First-principles data

Crystal, Space group, Theory, Result
rhombohedral Be₂Zn₃Se₅ (beryllium zinc selenide), R3m, rev-vdW-DF2, calculated Eg 1.74 eV
trigonal Cd₂MgS₂Te, P3m1, DFT (LDA), mean atomic volume 26.0 Å³ per atom